| Compound | Symmetry | System | Functional | Result |
|---|---|---|---|---|
| TiZr5N6 | P-3m1, no. 164 | - | PBEsol | D(E) averaged from about 0.4 eV below to about 0.4 eV above EF 0.349 states/eV per atom; Hill shear modulus 166.4 GPa; E_VRH 414.5 GPa; single-crystal elastic constant C11 475.2 GPa; single-crystal elastic constant C12 149.8 GPa; single-crystal elastic constant C13 185.8 GPa |
| PbCdGeO4 | Pmc21, no. 26 | - | LDA | D(E) averaged from about 0.4 eV below to about 0.4 eV above EF 0.132 states/eV per atom |
| Zr2N | Pnnm, no. 58 | - | rSCAN | D(E) averaged from about 0.4 eV below to about 0.4 eV above EF 0.469 states/eV per atom |
| Pd4NbTi | Cmmm, no. 65 | - | r2SCAN | D(E) averaged from about 0.4 eV below to about 0.4 eV above EF 0.470 states/eV per atom; maximum zone-centre vibrational frequency of the computational cell 235.5 1/cm |
| Ni3CuMo2Ti6 | I4mm, no. 107 | - | AM05 | D(E) averaged from about 0.4 eV below to about 0.4 eV above EF 1.121 states/eV per atom |
| Ni3RuSi8 | Pm-3m, no. 221 | (001) in-plane biaxial strain of +1.6% | r2SCAN | D(E) averaged from about 0.4 eV below to about 0.4 eV above EF 0.219 states/eV per atom; average in-plane stress (tensile positive) 2.465 GPa |
| ZrVB4 | P6/mmm | 1 + 1 superlattice | HISS | D(E) averaged from about 0.4 eV below to about 0.4 eV above EF 0.245 states/eV per atom |
| Sn2S3 | C2/m, no. 12 | - | r²SCAN+rVV10 | D(E) averaged from about 0.4 eV below to about 0.4 eV above EF 0.334 states/eV per atom; maximum zone-centre vibrational frequency of the computational cell 296.2 1/cm |